Relaxed structures from a DFT study of Er on Al's site in Ga3AlP4 (P-43m)

They can include metastable forms and reference structures, such as a clean host or a free molecule. Learned potentials proposed many of the starting structures, and made any amorphous part.

A periodic cell (Al5ErGa18P24), relaxed in r2SCAN:
48
Lattice="-5.4595 -5.4595 5.4595 -5.4595 5.4595 5.4595 -5.4595 0 -10.9189" pbc="T T T"
P -6.8 1.335 -6.847
Er -10.923 -5.423 -5.451
Ga -8.136 -2.674 -5.456
Al -5.435 0.003 -5.484
Ga -8.151 2.679 -5.463
P -6.784 -1.324 -4.091
P -9.552 1.36 -4.092
P -12.406 3.942 -3.97
P -9.405 -3.937 -3.945
Ga -13.614 -0.009 -2.752
Ga -2.774 0.004 -2.779
Ga -10.916 -2.672 -2.681
Ga -5.458 -2.725 -2.728
Ga -8.189 0.003 -2.733
Ga -10.917 2.676 -2.682
P -4.085 -1.374 -1.374
P -6.826 1.375 -1.382
P -9.542 4.082 -1.369
P -6.806 -4.074 -1.331
P -9.555 -1.317 -1.329
P -12.289 1.333 -1.323
Ga -8.19 -2.708 -0.001
Al -10.923 0.005 0.047
Al -5.457 0.006 -0.05
Ga -8.191 2.718 -0.002
P -9.572 -4.072 1.33
P -6.825 -1.316 1.324
P -4.089 1.334 1.321
P -12.295 -1.373 1.372
P -9.555 1.374 1.379
P -6.84 4.08 1.366
Ga -10.924 -2.725 2.724
Ga -5.463 -2.672 2.677
Ga -8.19 0.003 2.729
Ga -5.462 2.678 2.68
Ga -13.605 0.005 2.777
Ga -2.768 -0.013 2.751
P -6.968 -3.941 3.942
P -3.983 3.952 3.972
P -4.114 -1.365 4.115
P -9.595 -1.326 4.086
P -6.827 1.359 4.089
Ga -8.241 -2.676 5.449
Al -10.945 -0.001 5.482
Al -5.461 0.008 5.46
Ga -8.232 2.675 5.459
P -6.809 -1.366 6.803
P -9.583 1.333 6.844

A periodic cell (Al5ErGa18P24, charge +2, atomic moments summing to 1.3 μB), relaxed in r2SCAN with forces of up to 0.11 eV/Å left:
48
Lattice="-5.4595 -5.4595 5.4595 -5.4595 5.4595 5.4595 -5.4595 0 -10.9189" pbc="T T T"
P -6.812 1.334 -6.831
Ga -8.109 -2.673 -5.49
Al -5.432 -0.01 -5.477
Ga -8.174 2.694 -5.455
Er -10.933 -5.247 -5.44
P -6.781 -1.333 -4.077
P -9.551 1.351 -4.095
P -9.315 -3.878 -3.859
Ga -2.782 -0.07 -2.793
Ga -10.946 -2.668 -2.66
Ga -13.634 -0.009 -2.738
Ga -8.188 -0.001 -2.743
Ga -10.907 2.683 -2.704
Ga -5.462 2.715 -2.73
P -4.097 -1.388 -1.368
P -6.828 1.359 -1.376
P -9.55 4.061 -1.357
P -6.811 -4.073 -1.342
P -9.538 -1.319 -1.33
P -12.28 1.325 -1.345
Ga -8.19 -2.725 -0.003
Al -10.92 -0.002 0.046
Al -5.456 0.001 -0.043
Ga -8.188 2.695 -0.002
P -9.569 -4.075 1.338
P -6.842 -1.322 1.33
P -4.097 1.333 1.344
P -12.284 -1.391 1.366
P -9.551 1.362 1.374
P -6.831 4.06 1.354
Ga -5.425 -2.673 2.655
Ga -8.188 0 2.738
Ga -2.749 -0.005 2.737
Ga -10.917 2.715 2.725
Ga -5.47 2.693 2.708
Ga -13.597 -0.07 2.788
P -7.054 -3.884 3.854
P -4.031 3.998 4.026
P -4.108 -1.374 4.109
P -9.601 -1.33 4.072
P -6.826 1.353 4.091
Ga -8.215 2.686 5.448
Ga -8.266 -2.671 5.474
Al -10.952 -0.012 5.472
Al -5.462 0.018 5.46
P -6.814 -1.377 6.806
P -9.571 1.327 6.825
P -6.905 3.975 6.904

A periodic cell (Al5ErGa18P24, charge -2, atomic moments summing to 0.7 μB), relaxed in r2SCAN with forces of up to 0.13 eV/Å left:
48
Lattice="-5.4595 -5.4595 5.4595 -5.4595 5.4595 5.4595 -5.4595 0 -10.9189" pbc="T T T"
P -6.806 1.336 -6.854
Ga -8.145 -2.687 -5.458
Al -5.443 0.007 -5.489
Ga -8.158 2.691 -5.475
Er -10.94 -5.431 -5.427
P -6.788 -1.319 -4.098
P -9.557 1.367 -4.102
P -9.396 -3.96 -3.943
Ga -13.6 -0.013 -2.76
Ga -2.784 -0.002 -2.794
Ga -10.909 -2.683 -2.694
Ga -5.464 -2.718 -2.731
Ga -8.193 0.008 -2.741
Ga -10.918 2.677 -2.683
P -4.089 -1.369 -1.374
P -6.827 1.376 -1.381
P -9.547 4.088 -1.367
P -6.792 -4.072 -1.32
P -9.555 -1.315 -1.332
P -12.286 1.324 -1.321
Ga -8.188 -2.704 -0.002
Al -5.462 0.004 -0.049
Ga -8.192 2.725 -0.003
Al -10.919 0 0.051
P -9.584 -4.07 1.319
P -6.823 -1.316 1.33
P -4.092 1.334 1.321
P -12.292 -1.373 1.372
P -9.555 1.377 1.379
P -6.836 4.083 1.362
Ga -10.918 -2.721 2.726
Ga -5.46 -2.685 2.686
Ga -8.185 0.007 2.734
Ga -5.455 2.69 2.688
Ga -13.591 0 2.789
Ga -2.782 -0.009 2.756
P -6.965 -3.969 3.934
P -4.123 -1.366 4.124
P -9.59 -1.323 4.091
P -6.819 1.365 4.094
Ga -8.226 -2.691 5.44
Al -10.937 -0.003 5.486
Al -5.461 0.007 5.459
Ga -8.233 2.676 5.46
P -6.797 -1.371 6.791
P -9.577 1.325 6.848
P -6.96 3.948 6.962
P -9.45 -1.468 9.439

A periodic cell (Al5ErGa18P24, charge -4), relaxed in r2SCAN with forces of up to 0.11 eV/Å left:
48
Lattice="-5.4595 -5.4595 5.4595 -5.4595 5.4595 5.4595 -5.4595 0 -10.9189" pbc="T T T"
P -6.829 1.328 -6.874
Ga -8.162 -2.72 -5.469
Al -5.475 -0.004 -5.508
Ga -8.174 2.702 -5.494
P -4.154 1.378 -4.17
P -6.804 -1.333 -4.109
P -9.567 1.362 -4.122
P -9.392 -4.021 -3.963
Ga -13.579 -0.034 -2.776
Ga -8.204 0.001 -2.758
Ga -2.816 -0.025 -2.833
Ga -10.898 -2.724 -2.721
Ga -5.474 -2.726 -2.741
Ga -10.917 2.665 -2.691
P -4.102 -1.377 -1.376
P -6.84 1.366 -1.391
P -9.559 4.083 -1.367
P -6.785 -4.079 -1.314
P -9.56 -1.329 -1.348
P -12.28 1.301 -1.326
Al -5.479 -0.004 -0.055
Ga -8.197 -2.713 -0.012
Al -10.915 -0.022 0.047
Ga -8.198 2.716 -0.009
Er -0.096 0.026 0.052
P -6.836 -1.325 1.324
P -4.106 1.327 1.314
P -12.292 -1.389 1.368
P -9.559 1.365 1.373
P -6.836 4.072 1.352
P -1.535 -1.525 1.526
Ga -10.914 -2.733 2.724
Ga -5.463 -2.708 2.676
Ga -8.183 0.005 2.734
Ga -5.444 2.704 2.702
Ga -13.577 -0.021 2.799
Ga -2.819 -0.022 2.763
P -6.986 -4.004 3.891
P -4.151 -1.387 4.134
P -9.592 -1.33 4.087
P -6.812 1.362 4.092
Ga -8.218 -2.722 5.419
Al -10.935 -0.014 5.483
Al -5.473 -0.009 5.457
Ga -8.239 2.662 5.454
P -6.791 -1.405 6.773
P -9.573 1.301 6.848
P -9.469 -1.411 9.456

A periodic cell (Al5ErGa18P24, charge -3, atomic moments summing to 0.3 μB), relaxed in r2SCAN:
48
Lattice="-5.4595 -5.4595 5.4595 -5.4595 5.4595 5.4595 -5.4595 0 -10.9189" pbc="T T T"
P -6.804 1.333 -6.866
Ga -8.145 -2.694 -5.463
Al -5.445 0.003 -5.499
Ga -8.153 2.694 -5.484
Er -10.926 -5.439 -5.44
P -6.786 -1.318 -4.105
P -9.558 1.371 -4.115
P -9.387 -3.976 -3.948
Ga -13.573 -0.013 -2.782
Ga -8.192 0.01 -2.754
Ga -2.79 -0.006 -2.818
Ga -10.901 -2.691 -2.706
Ga -5.462 -2.716 -2.738
Ga -10.917 2.684 -2.697
P -4.086 -1.369 -1.383
P -6.826 1.375 -1.387
P -9.545 4.09 -1.373
P -6.781 -4.071 -1.321
P -9.546 -1.314 -1.341
P -12.277 1.321 -1.329
Al -5.463 0 -0.059
Ga -8.184 -2.703 -0.009
Al -10.908 -0.003 0.043
Ga -8.189 2.727 -0.01
P -9.591 -4.069 1.304
P -6.819 -1.319 1.325
P -4.092 1.329 1.311
P -6.826 4.085 1.35
P -12.285 -1.37 1.364
P -9.548 1.376 1.374
P -1.499 -1.493 1.493
Ga -10.913 -2.72 2.721
Ga -5.459 -2.7 2.684
Ga -8.177 0.01 2.73
Ga -5.449 2.69 2.681
Ga -13.577 -0.006 2.791
Ga -2.787 -0.009 2.754
P -6.964 -3.991 3.925
P -4.124 -1.375 4.12
P -9.582 -1.326 4.084
P -6.81 1.369 4.091
Ga -8.214 -2.703 5.432
Al -5.451 0.004 5.447
Al -10.924 -0.002 5.478
Ga -8.226 2.679 5.456
P -6.778 -1.379 6.77
P -9.565 1.322 6.844
P -9.429 -1.46 9.417

A periodic cell (Al5ErGa18P24, charge -3, atomic moments summing to 1.2 μB), relaxed in r2SCAN with forces of up to 0.12 eV/Å left:
48
Lattice="-5.4595 -5.4595 5.4595 -5.4595 5.4595 5.4595 -5.4595 0 -10.9189" pbc="T T T"
Er -5.499 0.019 -10.873
P -6.809 1.325 -6.856
P -9.587 -1.369 -6.782
Al -5.442 0.012 -5.494
Ga -8.171 2.688 -5.487
Ga -8.146 -2.68 -5.437
P -6.769 -1.309 -4.088
P -9.567 1.361 -4.107
P -9.412 -3.958 -3.942
Ga -13.596 -0.034 -2.756
Ga -2.772 0.02 -2.803
Ga -10.908 -2.677 -2.681
Ga -5.447 -2.711 -2.72
Ga -8.189 0.015 -2.748
Ga -10.932 2.667 -2.672
P -4.066 -1.359 -1.368
P -6.83 1.382 -1.385
P -9.552 4.096 -1.366
P -6.784 -4.07 -1.318
P -9.547 -1.303 -1.324
P -12.309 1.307 -1.302
Al -5.46 0.008 -0.054
Ga -8.186 -2.701 -0.005
Ga -8.191 2.733 -0.004
Al -10.924 -0.002 0.057
P -9.593 -4.064 1.31
P -6.831 -1.301 1.322
P -4.066 1.318 1.305
P -12.318 -1.368 1.366
P -9.55 1.377 1.38
P -6.833 4.086 1.364
Ga -10.928 -2.71 2.714
Ga -5.447 -2.669 2.664
Ga -8.186 0.014 2.741
Ga -5.44 2.676 2.678
Ga -13.603 0.015 2.789
Ga -2.783 -0.029 2.755
P -6.937 -3.961 3.92
P -4.002 3.993 3.982
P -9.6 -1.32 4.09
P -6.81 1.359 4.102
Ga -8.21 -2.696 5.417
Al -10.942 -0.001 5.49
Al -5.464 -0.004 5.462
Ga -8.232 2.667 5.468
P -6.795 -1.379 6.781
P -9.574 1.308 6.849
P -6.971 3.929 6.972

A periodic cell (Al5ErGa18P24, charge -1, atomic moments summing to 0.4 μB), relaxed in r2SCAN:
48
Lattice="-5.4595 -5.4595 5.4595 -5.4595 5.4595 5.4595 -5.4595 0 -10.9189" pbc="T T T"
P -6.799 1.333 -6.856
Ga -8.139 -2.668 -5.458
Al -5.443 0.004 -5.492
Ga -8.15 2.68 -5.47
P -6.781 -1.323 -4.089
P -9.553 1.36 -4.096
P -9.399 -3.946 -3.948
Ga -2.772 0.004 -2.78
Ga -10.913 -2.67 -2.69
Ga -13.615 -0.015 -2.744
Ga -8.192 0.008 -2.736
Ga -10.918 2.68 -2.683
Ga -5.463 2.722 -2.731
P -4.086 -1.378 -1.377
P -6.826 1.371 -1.376
P -9.541 4.078 -1.366
P -6.798 -4.075 -1.321
P -9.551 -1.321 -1.328
P -12.287 1.332 -1.32
Ga -8.191 -2.72 0
Al -10.927 -0.002 0.043
Al -5.451 0.002 -0.045
Ga -8.191 2.708 0
P -9.584 -4.075 1.325
P -6.829 -1.316 1.322
P -4.087 1.337 1.316
P -12.293 -1.382 1.373
P -9.56 1.371 1.376
P -6.838 4.077 1.363
Ga -5.461 -2.665 2.678
Ga -8.188 0.008 2.732
Ga -2.768 -0.016 2.744
Ga -10.921 2.724 2.731
Ga -5.457 2.687 2.683
Ga -13.602 0.005 2.777
P -6.969 -3.945 3.937
P -3.99 3.967 3.986
P -4.115 -1.35 4.115
P -9.599 -1.322 4.083
P -6.824 1.36 4.089
Ga -8.235 -2.667 5.445
Er -5.475 -5.415 5.475
Al -10.937 0 5.491
Al -5.463 0.006 5.459
Ga -8.233 2.677 5.462
P -6.81 -1.351 6.805
P -9.58 1.33 6.85
P -6.948 3.946 6.948

A periodic cell (Al5ErGa18P24, charge +1, atomic moments summing to 0.6 μB), relaxed in r2SCAN with forces of up to 0.12 eV/Å left:
48
Lattice="-5.4595 -5.4595 5.4595 -5.4595 5.4595 5.4595 -5.4595 0 -10.9189" pbc="T T T"
P -6.84 1.342 -6.839
Ga -8.113 -2.684 -5.493
Al -5.455 0.003 -5.497
Ga -8.189 2.703 -5.461
Er -10.905 -5.198 -5.413
P -6.782 -1.34 -4.083
P -9.555 1.347 -4.099
P -4.133 1.373 -4.146
P -9.279 -3.871 -3.822
Ga -2.804 -0.046 -2.814
Ga -10.95 -2.678 -2.663
Ga -13.628 -0.029 -2.744
Ga -8.191 -0.004 -2.744
Ga -10.913 2.697 -2.724
Ga -5.464 2.714 -2.741
P -4.097 -1.379 -1.369
P -12.273 1.336 -1.36
P -6.829 1.362 -1.379
P -9.554 4.07 -1.361
P -6.786 -4.079 -1.313
P -9.546 -1.326 -1.335
Ga -8.19 -2.723 0
Al -10.923 0.006 0.038
Al -5.459 0.004 -0.038
Ga -8.19 2.705 -0.003
P -6.833 -1.332 1.334
P -12.285 -1.383 1.364
P -4.107 1.344 1.351
P -9.552 1.362 1.373
P -6.834 4.068 1.356
Ga -5.45 -2.699 2.662
Ga -8.191 -0.009 2.736
Ga -2.768 -0.03 2.737
Ga -10.912 2.715 2.735
Ga -5.471 2.701 2.717
Ga -13.566 -0.057 2.815
P -7.037 -3.943 3.868
P -4.043 4.022 4.035
P -4.118 -1.388 4.108
P -9.597 -1.342 4.079
P -6.828 1.347 4.09
Ga -8.2 2.697 5.449
Ga -8.257 -2.703 5.452
Al -10.927 -0.01 5.492
Al -5.465 -0.005 5.458
P -6.819 -1.389 6.798
P -9.548 1.342 6.828
P -6.897 4.005 6.89

A periodic cell (Al11ErGa36P48), relaxed in r2SCAN:
96
Lattice="5.4595 10.9189 5.4595 5.4595 5.4595 -10.9189 -5.4595 10.9189 -5.4595" pbc="T T T"
P 1.365 15.013 -12.288
Al 0.008 10.917 -10.925
Ga 2.728 13.646 -10.919
Al -0.002 16.371 -10.921
Ga 2.728 19.105 -10.912
P 4.091 9.554 -9.553
P 1.363 12.28 -9.562
P -1.368 15.011 -9.556
P 4.096 15.01 -9.56
P 1.359 17.737 -9.558
P 4.093 20.476 -9.554
Ga 2.728 10.92 -8.19
Ga 0.002 13.642 -8.198
Ga 5.455 13.642 -8.188
Ga 2.733 16.374 -8.195
Ga 5.455 19.102 -8.193
Ga 2.725 21.833 -8.184
Ga 5.465 8.233 -8.142
Ga 5.449 24.522 -8.143
P 4.094 6.824 -6.822
P 1.365 9.552 -6.828
P 6.829 9.587 -6.791
P -1.362 12.284 -6.828
P 4.093 12.278 -6.82
P 1.368 15.004 -6.841
P 6.822 15.009 -6.83
P 4.1 17.734 -6.826
P 1.361 20.467 -6.826
P 6.803 20.496 -6.843
P 4.083 23.176 -6.791
Al -0.005 5.457 -5.452
Ga 2.723 8.181 -5.457
Al -0.002 10.911 -5.463
Ga 2.728 13.646 -5.463
Ga 8.135 13.596 -5.454
Ga -2.682 13.692 -5.455
Al 0.019 16.371 -5.484
Al 5.463 16.37 -5.46
Ga 2.741 19.108 -5.469
Ga 8.149 19.146 -5.467
Al 5.435 10.911 -5.441
P 1.358 6.821 -4.098
P 4.078 9.544 -4.092
P -1.366 9.553 -4.094
P 1.362 12.279 -4.103
P 6.781 12.255 -4.079
P -1.331 15.046 -4.092
P 4.095 15.009 -4.099
P 1.382 17.715 -4.138
P 6.824 17.742 -4.098
P 4.132 20.465 -4.128
P -3.96 12.43 -3.961
P 9.395 14.866 -3.946
Ga 0.007 19.056 -2.783
Ga 2.78 21.834 -2.783
Ga -2.731 5.464 -2.731
Ga 2.729 5.46 -2.733
Ga 0.001 8.186 -2.731
Ga 5.457 8.185 -2.733
Ga -2.688 10.927 -2.69
Ga 2.723 10.915 -2.729
Ga 0.006 13.645 -2.732
Ga 5.451 13.648 -2.72
Ga 2.735 16.374 -2.735
Ga 8.139 16.373 -2.678
Ga 5.462 19.105 -2.733
P 1.514 20.328 -1.525
P 1.367 4.095 -1.37
P -1.362 6.824 -1.364
P 4.099 6.818 -1.368
P 1.361 9.551 -1.364
P 4.092 12.274 -1.363
P 1.366 15.016 -1.369
P -1.364 17.745 -1.365
P 4.129 17.716 -1.377
P -1.339 12.29 -1.34
P 6.791 15.005 -1.329
Al -0.001 5.452 -0.002
Ga 2.732 8.183 -0.005
Al 0 10.911 -0.001
Al 5.458 10.91 0
Ga 2.727 13.643 -0.005
Ga 8.184 13.644 0.003
Al 0.001 16.376 0
Ga 2.776 19.064 -0.01
Er 0.009 21.802 0.01
P 1.341 12.285 1.338
P 4.078 15.037 1.343
P 1.36 6.824 1.358
P 4.09 9.55 1.362
P 6.819 12.281 1.361
P 1.363 17.749 1.361
Ga 2.73 5.464 2.729
Ga 2.692 10.923 2.692
Ga 5.453 13.687 2.688
P 3.97 12.412 3.969

A periodic cell (Al11ErGa36P48, charge -1, atomic moments summing to 0.3 μB), relaxed in r2SCAN:
96
Lattice="5.4595 10.9189 5.4595 5.4595 5.4595 -10.9189 -5.4595 10.9189 -5.4595" pbc="T T T"
P 1.364 15.015 -12.288
Er 5.466 5.478 -10.91
Ga 2.731 13.646 -10.923
Al -0.002 16.371 -10.925
Ga 2.73 19.109 -10.912
P 4.093 9.556 -9.555
P 1.366 12.283 -9.568
P -1.363 15.014 -9.559
P 4.1 15.012 -9.563
P 1.36 17.74 -9.562
P 4.096 20.485 -9.556
Ga 2.729 10.918 -8.19
Ga 0.003 13.638 -8.199
Ga 5.457 13.641 -8.188
Ga 2.735 16.373 -8.196
Ga 5.455 19.104 -8.192
Ga 2.725 21.836 -8.182
Ga 5.466 8.233 -8.139
Ga 5.451 24.519 -8.148
P 4.094 6.826 -6.824
P 1.366 9.555 -6.827
P 6.827 9.593 -6.788
P -1.361 12.286 -6.829
P 4.095 12.281 -6.819
P 1.368 15.005 -6.843
P 6.823 15.01 -6.829
P 4.102 17.736 -6.826
P 1.359 20.47 -6.825
P 6.798 20.504 -6.841
P 4.082 23.184 -6.787
Al -0.002 5.459 -5.459
Ga 2.725 8.179 -5.461
Al -0.003 10.911 -5.467
Ga 2.729 13.646 -5.465
Ga 8.146 13.597 -5.455
Ga -2.674 13.694 -5.46
Al 0.025 16.374 -5.489
Al 5.467 16.371 -5.462
Ga 2.744 19.109 -5.473
Ga 8.145 19.15 -5.47
Al 5.463 21.838 -5.465
Al 5.436 10.913 -5.439
P 1.358 6.825 -4.1
P 4.08 9.546 -4.095
P -1.365 9.555 -4.098
P 1.361 12.281 -4.107
P 6.782 12.264 -4.08
P 4.098 15.012 -4.103
P -1.324 15.053 -4.098
P 1.386 17.723 -4.144
P 6.828 17.745 -4.1
P 4.135 20.465 -4.129
P -3.943 12.449 -3.951
P 9.42 14.871 -3.967
Ga 0.012 19.057 -2.777
Ga 2.775 21.82 -2.772
Ga -2.729 5.463 -2.732
Ga 2.732 5.459 -2.735
Ga 0.001 8.186 -2.732
Ga 5.457 8.184 -2.734
Ga -2.684 10.927 -2.686
Ga 2.723 10.914 -2.729
Ga 0.009 13.648 -2.733
Ga 5.449 13.648 -2.718
Ga -2.725 16.382 -2.729
Ga 2.739 16.377 -2.736
Ga 8.15 16.359 -2.688
Ga 5.466 19.102 -2.734
P 1.492 20.338 -1.502
P 1.369 4.097 -1.371
P -1.36 6.828 -1.363
P 4.1 6.822 -1.368
P 1.36 9.553 -1.363
P 4.092 12.277 -1.361
P 1.366 15.024 -1.369
P -1.361 17.749 -1.365
P 4.13 17.726 -1.376
P -1.336 12.298 -1.337
P 6.793 15.006 -1.329
Al -0.001 5.449 -0.006
Ga 2.733 8.183 -0.006
Al 0.002 10.914 -0.002
Al 5.461 10.912 0
Ga 2.729 13.646 -0.008
Ga 8.185 13.643 0.006
Al 0.003 16.381 -0.002
Ga 2.771 19.065 -0.013
P 1.341 12.291 1.336
P 4.083 15.043 1.336
P 1.359 6.824 1.355
P 4.095 9.551 1.359
P 6.823 12.282 1.362
P 1.366 17.752 1.359
Ga 2.694 10.922 2.689
Ga 5.457 13.688 2.682
P 3.958 12.435 3.954

A periodic cell (Al5ErGa18P24), relaxed in HSE06 with forces of up to 0.12 eV/Å left:
48
Lattice="-5.4595 -5.4595 5.4595 -5.4595 5.4595 5.4595 -5.4595 0 -10.9189" pbc="T T T"
P -6.797 1.336 -6.848
Ga -8.136 -2.672 -5.452
Al -5.438 0.005 -5.483
Ga -8.146 2.676 -5.462
P -6.781 -1.324 -4.09
P -9.554 1.358 -4.095
P -9.394 -3.932 -3.933
Ga -13.611 -0.01 -2.756
Ga -2.778 0.003 -2.787
Ga -10.912 -2.67 -2.68
Ga -5.455 -2.725 -2.728
Ga -8.187 0.004 -2.734
Ga -10.917 2.673 -2.68
P -4.089 -1.367 -1.373
P -6.823 1.374 -1.38
P -9.546 4.083 -1.365
P -6.801 -4.074 -1.33
P -9.553 -1.315 -1.327
P -12.29 1.335 -1.322
Ga -8.189 -2.71 -0.002
Al -10.923 0.006 0.043
Al -5.459 0.007 -0.045
Ga -8.191 2.719 -0.003
P -9.577 -4.073 1.327
P -6.828 -1.314 1.325
P -4.09 1.336 1.32
P -12.291 -1.369 1.37
P -9.556 1.373 1.376
P -6.835 4.082 1.36
Ga -10.924 -2.724 2.724
Ga -5.467 -2.671 2.675
Ga -8.193 0.004 2.731
Ga -5.463 2.676 2.678
Ga -13.601 0.003 2.783
Ga -2.771 -0.011 2.755
P -6.982 -3.934 3.928
P -3.967 3.937 3.961
P -4.115 -1.366 4.115
P -9.598 -1.325 4.089
P -6.825 1.358 4.092
Ga -8.241 -2.674 5.447
Er -5.467 -5.43 5.467
Al -10.941 0.004 5.482
Al -5.461 0.005 5.458
Ga -8.237 2.674 5.456
P -6.806 -1.365 6.802
P -9.582 1.336 6.845
P -6.963 3.927 6.963

A periodic cell (Al5ErGa18P24, charge -1, net moment 1 μB), relaxed in HSE06 with forces of up to 0.12 eV/Å left:
48
Lattice="-5.4595 -5.4595 5.4595 -5.4595 5.4595 5.4595 -5.4595 0 -10.9189" pbc="T T T"
P -6.799 1.334 -6.853
Ga -8.135 -2.669 -5.454
Al -5.444 0.007 -5.49
Ga -8.146 2.681 -5.466
P -6.78 -1.323 -4.09
P -9.552 1.356 -4.096
P -9.39 -3.937 -3.936
Ga -13.611 -0.017 -2.751
Ga -2.773 0.004 -2.782
Ga -10.91 -2.668 -2.683
Ga -8.189 0.009 -2.735
Ga -10.915 2.678 -2.682
Ga -5.463 2.724 -2.734
P -4.09 -1.372 -1.374
P -6.823 1.373 -1.376
P -9.543 4.081 -1.363
P -6.797 -4.075 -1.322
P -9.55 -1.318 -1.326
P -12.286 1.333 -1.323
Ga -8.19 -2.721 -0.001
Al -10.927 0.003 0.04
Al -5.453 0.006 -0.04
Ga -8.191 2.708 -0.001
P -9.583 -4.075 1.325
P -6.83 -1.315 1.322
P -4.088 1.337 1.32
P -12.289 -1.376 1.372
P -9.56 1.372 1.375
P -6.837 4.079 1.36
Ga -5.465 -2.664 2.673
Ga -8.19 0.009 2.731
Ga -2.773 -0.019 2.75
Ga -10.918 2.725 2.732
Ga -5.46 2.686 2.681
Ga -13.602 0.006 2.779
P -6.98 -3.934 3.926
P -3.973 3.952 3.97
P -4.118 -1.357 4.117
P -9.601 -1.321 4.085
P -6.824 1.356 4.09
Ga -8.241 -2.666 5.443
Er -5.475 -5.425 5.472
Al -10.936 0.003 5.49
Al -5.463 0.003 5.459
Ga -8.235 2.679 5.458
P -6.807 -1.358 6.803
P -9.579 1.332 6.846
P -6.963 3.933 6.963

A periodic cell (Al5ErGa18P24, charge +2, net moment 2 μB), relaxed in HSE06 with forces of up to 0.13 eV/Å left:
48
Lattice="-5.4595 -5.4595 5.4595 -5.4595 5.4595 5.4595 -5.4595 0 -10.9189" pbc="T T T"
P -9.572 -1.374 -6.801
P -6.814 1.333 -6.825
Ga -8.102 -2.672 -5.496
Al -5.44 -0.015 -5.478
Ga -8.173 2.693 -5.452
P -6.783 -1.336 -4.072
P -9.55 1.348 -4.094
P -9.292 -3.855 -3.832
Ga -2.793 -0.074 -2.801
Ga -10.956 -2.665 -2.653
Ga -13.627 -0.008 -2.746
Ga -8.185 0.003 -2.737
Ga -10.903 2.684 -2.705
Ga -5.469 2.713 -2.728
P -4.102 -1.386 -1.363
P -12.277 1.328 -1.35
P -6.825 1.356 -1.367
P -9.551 4.065 -1.354
P -6.801 -4.074 -1.339
P -9.535 -1.325 -1.332
Ga -8.189 -2.729 -0.004
Al -10.921 -0.002 0.037
Al -5.457 -0.001 -0.034
Ga -8.19 2.697 -0.002
P -9.578 -4.075 1.334
P -6.845 -1.331 1.335
P -4.1 1.332 1.349
P -12.278 -1.389 1.362
P -9.555 1.358 1.367
P -6.831 4.064 1.35
Ga -5.413 -2.672 2.65
Ga -8.193 0.003 2.734
Ga -2.755 -0.006 2.745
Ga -10.91 2.715 2.724
Ga -5.475 2.692 2.706
Ga -13.585 -0.075 2.796
P -7.084 -3.854 3.826
P -4.013 3.987 4.008
P -9.598 -1.334 4.067
P -6.826 1.348 4.089
Ga -8.212 2.685 5.444
Er -5.474 -5.255 5.473
Ga -8.276 -2.667 5.483
Al -10.944 -0.017 5.473
Al -5.462 0.022 5.46
P -6.808 -1.376 6.799
P -9.567 1.328 6.818
P -6.919 3.969 6.919

A periodic cell (Al5ErGa18P24, charge -2, net moment 2 μB), relaxed in HSE06 with forces of up to 0.16 eV/Å left:
48
Lattice="-5.4595 -5.4595 5.4595 -5.4595 5.4595 5.4595 -5.4595 0 -10.9189" pbc="T T T"
Er -5.481 0.021 -10.892
P -6.803 1.337 -6.854
Ga -8.145 -2.683 -5.454
Al -5.446 0.008 -5.488
Ga -8.153 2.686 -5.469
P -6.783 -1.322 -4.095
P -9.558 1.362 -4.1
P -9.385 -3.95 -3.932
Ga -13.597 -0.009 -2.762
Ga -2.785 -0.001 -2.799
Ga -10.905 -2.68 -2.691
Ga -5.458 -2.719 -2.728
Ga -8.188 0.008 -2.74
Ga -10.918 2.676 -2.684
P -4.09 -1.364 -1.372
P -6.825 1.376 -1.379
P -9.55 4.088 -1.363
P -6.791 -4.071 -1.321
P -9.55 -1.313 -1.33
P -12.285 1.328 -1.32
Ga -8.188 -2.706 -0.002
Al -10.918 0.001 0.046
Al -5.462 0.007 -0.044
Ga -8.191 2.723 -0.003
P -9.587 -4.071 1.318
P -6.827 -1.315 1.327
P -4.09 1.336 1.321
P -12.289 -1.369 1.372
P -9.556 1.376 1.376
P -6.833 4.084 1.358
Ga -10.92 -2.722 2.724
Ga -5.466 -2.683 2.684
Ga -8.189 0.007 2.732
Ga -5.458 2.686 2.685
Ga -13.591 -0.001 2.792
Ga -2.784 -0.008 2.761
P -6.981 -3.957 3.924
P -4.126 -1.367 4.124
P -9.596 -1.322 4.089
P -6.821 1.361 4.094
Ga -8.229 -2.685 5.439
Al -10.937 0.003 5.485
Al -5.462 0.003 5.459
Ga -8.235 2.675 5.458
P -6.797 -1.37 6.794
P -9.578 1.329 6.848
P -6.979 3.936 6.976
P -9.426 -1.491 9.419

A periodic cell (Al5ErGa18P24, charge -4), relaxed in HSE06 with forces of up to 0.17 eV/Å left:
48
Lattice="-5.4595 -5.4595 5.4595 -5.4595 5.4595 5.4595 -5.4595 0 -10.9189" pbc="T T T"
P -6.827 1.326 -6.869
Ga -8.16 -2.714 -5.467
Al -5.472 -0.003 -5.503
Ga -8.168 2.695 -5.483
P -4.152 1.378 -4.166
P -6.799 -1.333 -4.107
P -9.568 1.355 -4.117
P -9.383 -3.999 -3.945
Ga -13.583 -0.029 -2.778
Ga -8.199 0 -2.755
Ga -2.813 -0.019 -2.828
Ga -10.902 -2.715 -2.713
Ga -5.471 -2.728 -2.74
Ga -10.917 2.666 -2.693
Ga -5.46 2.727 -2.74
P -4.104 -1.374 -1.379
P -6.834 1.365 -1.387
P -9.56 4.083 -1.365
P -6.785 -4.081 -1.317
P -9.556 -1.329 -1.345
P -12.282 1.306 -1.329
Ga -8.195 -2.715 -0.012
Al -10.916 -0.018 0.04
Al -5.477 -0.005 -0.05
Er -0.081 0.006 0.047
Ga -8.199 2.713 -0.011
P -6.836 -1.326 1.323
P -4.105 1.327 1.317
P -6.843 4.076 1.348
P -12.288 -1.381 1.367
P -9.56 1.364 1.37
P -1.552 -1.54 1.536
Ga -5.466 -2.707 2.676
Ga -8.187 0.001 2.73
Ga -5.456 2.699 2.694
Ga -13.579 -0.02 2.799
Ga -2.816 -0.02 2.764
P -6.997 -3.986 3.892
P -4.148 -1.386 4.13
P -9.597 -1.33 4.084
P -6.818 1.356 4.091
Ga -8.225 -2.712 5.424
Ga -8.243 2.662 5.448
Al -10.937 -0.014 5.481
Al -5.473 -0.012 5.455
P -6.793 -1.399 6.776
P -9.576 1.306 6.842
P -9.444 -1.447 9.43
